Simulation summary

At the r²SCAN+U level, Zr₁₀IrVO₂₄ [P1] shows a ρ of 6.12 g/cc and a ΔE vs. competing phases of 71 meV atom⁻¹.
According to r²SCAN, PbMoO₄ [I4₁/amd] has a ρ of 5.93 g/cc, a ΔE vs. competing phases of 43 meV atom⁻¹ and an E_coh per atom of 5.23 eV atom⁻¹. Experiment gives PbMoO4 (I41/a) a density of 6.95 g/cm³ (X-ray density).
According to r²SCAN+U, CuV₂O₆ [P1̄] has a ρ of 3.96 g/cc and a ΔE vs. competing phases of -3 meV atom⁻¹.
At the r²SCAN+rVV10 level, Ba₂AgIn₇ [P4̄m2] shows a ρ of 6.88 g/cc, a ΔE vs. competing phases of 14 meV atom⁻¹, an E_coh per atom of 3.09 eV atom⁻¹ and a total density of states (TDOS) at EF of 0.31 per eV per atom.
According to r²SCAN+rVV10, SrYGaGeO₆ [Pc] has a ρ of 6.28 g/cc, a ΔE vs. competing phases of 64 meV atom⁻¹ and an E_coh per atom of 5.84 eV atom⁻¹.
At the r²SCAN+D4 level, YSc₃Hf₅Ge₈Se₂₄ [Cm] shows a ρ of 5.71 g/cc and a ΔE vs. competing phases of 37 meV atom⁻¹.
According to r²SCAN, inverse spinel Mg2SnO4 [Imma] has a ρ of 4.77 g/cc, a ΔE vs. competing phases of 10 meV atom⁻¹ and an E_coh per atom of 5.07 eV atom⁻¹. Measurements on Mg2SnO4 (spinel, Fd-3m) find a density of 4.864 g/cm³ (X-ray density).
At the r²SCAN level, NaSrInO₃ [C2/m] shows a ρ of 5.52 g/cc, a ΔE vs. competing phases of 43 meV atom⁻¹ and an E_coh per atom of 4.49 eV atom⁻¹.
According to r²SCAN+rVV10, ZnSi5P [C2/m] has a ρ of 2.87 g/cc and an E_coh per atom of 4.26 eV atom⁻¹.
According to vdW-DF3-opt2, BaPbI [R3̄m] has a ρ of 5.84 g/cc and a ΔE vs. competing phases of 122 meV atom⁻¹.
According to r²SCAN+rVV10, CdZn₂BeS₄ [I4̄2m] has a ρ of 4.13 g/cc, a ΔE vs. competing phases of 16 meV atom⁻¹ and an E_coh per atom of 3.59 eV atom⁻¹.
At the r²SCAN level, K₂BeSiS₄ [P2/c] shows a ρ of 2.00 g/cc, a ΔE vs. competing phases of 24 meV atom⁻¹ and an E_coh per atom of 4.01 eV atom⁻¹.
At the r²SCAN level, TaW₂ [Cmcm] shows a ρ of 18.44 g/cc, a ΔE vs. competing phases of 30 meV atom⁻¹, an E_coh per atom of 8.05 eV atom⁻¹ and a total density of states (TDOS) at EF of 0.44 per eV per atom.
At the r²SCAN level, CaYSi₂Te₆ [R3] shows a ρ of 4.68 g/cc, a ΔE vs. competing phases of 93 meV atom⁻¹, an E_coh per atom of 3.71 eV atom⁻¹ and a total density of states (TDOS) at EF of 0.76 per eV per atom.
At the HSEsol level, Pb₁₂Ti₁₁TcO₃₅F [Fmm2] shows a ρ of 7.88 g/cc.
At the r²SCAN level, Ca2Hg3CdO6 [P-3m1] shows a ρ of 7.26 g/cc, a ΔE vs. competing phases of 1 meV atom⁻¹ and an E_coh per atom of 3.54 eV atom⁻¹.
At the r²SCAN level, VRhIr₂Pt₂ [C2/m] shows a ρ of 18.04 g/cc, a ΔE vs. competing phases of 45 meV atom⁻¹, an E_coh per atom of 6.31 eV atom⁻¹ and a total density of states (TDOS) at EF of 0.72 per eV per atom.
At the r²SCAN level, TaN [R3̄m] shows a ρ of 15.07 g/cc, an E_coh per atom of 7.63 eV atom⁻¹ and a total density of states (TDOS) at EF of 0.129 per eV per atom. In experiments on TaN (hexagonal), the density is 13.7 g/cm³ (298 K). In experiments on TaN (hexagonal, P-62m), the cohesive energy is 7.8 eV per atom (atomization enthalpy at 298 K, thermochemical cycle).
According to r²SCAN, spinel Ge₃N₄ has a ρ of 6.52 g/cc, a ΔE vs. competing phases of 98 meV atom⁻¹ and an E_coh per atom of 4.43 eV atom⁻¹. When it is measured, the density is 6.57 g/cm³ (γ, spinel).
At the r²SCAN level, CdUO4 [Cmmm] shows a ρ of 8.05 g/cc, a ΔE vs. competing phases of -54 meV atom⁻¹ and an E_coh per atom of 5.64 eV atom⁻¹.
At the HSEsol level, Mg₈Cd₇Zn₁₆SnTe₃₂ [P4̄2m] shows a ρ of 5.23 g/cc.
According to r²SCAN, Mg₁₅PdGa₃₂O₆₄ [C2/m] has a ρ of 5.43 g/cc, a ΔE vs. competing phases of 22 meV atom⁻¹ and an E_coh per atom of 5.00 eV atom⁻¹.
According to r²SCAN, K₄Cu₂Te₂S [P1̄] has a ρ of 3.27 g/cc, a ΔE vs. competing phases of 49 meV atom⁻¹ and an E_coh per atom of 2.96 eV atom⁻¹.
According to r²SCAN+rVV10, BeZnAsI [Pna21] has a ρ of 4.78 g/cc, a ΔE vs. competing phases of 52 meV atom⁻¹ and an E_coh per atom of 2.85 eV atom⁻¹.